Calculated properties

1. wurtzite MgSe (P63mc): diffusion Monte Carlo on cohesion (with LDA's fixed nodes, against r²SCAN) ΔE_coh (DMC − DFT) 0.01 eV/atom